Zn2In2Se3S (P4/mmm) by DFT (PBEsol) → bulk modulus 73 GPa
LiSrCa3GaAs4 (Cm) by PET-OMat-S (machine-learned potential) → bulk modulus 40 GPa
ordered Sn0.375Si0.125Ge0.5 (P-43m) by GFN1-xTB (tight binding) → bulk modulus 69 GPa
ordered WSe0.25Te1.75 (Pm) by r2SCAN+rVV10 → bulk modulus 41 GPa
ordered In0.5Ga0.1Al0.4Sb (Pm) by PET-OMAD-S (machine-learned potential) → bulk modulus 45 GPa
Cd2Zn3S4Se (R3m) by PET-OMat-S (machine-learned potential) → bulk modulus 58 GPa
NaAg2SbS4 (I-42m) by PET-OMAD-S (machine-learned potential) → bulk modulus 39 GPa
Mn9InGa2 (P-62m) by PET-OMat-S (machine-learned potential) → bulk modulus 70 GPa
TiMo3C4 (P-6m2) by MACE-MPA-0 (machine-learned potential) → bulk modulus 372 GPa
ordered PdTe0.5Se1.5 (P2_1) by MACE-MPA-0 (machine-learned potential) → bulk modulus 62 GPa
SnSi5Ge5C (Cm) by PET-OMat-S (machine-learned potential) → bulk modulus 76 GPa
TaW2CN2 (Amm2) by DFT (PBE) → bulk modulus 365 GPa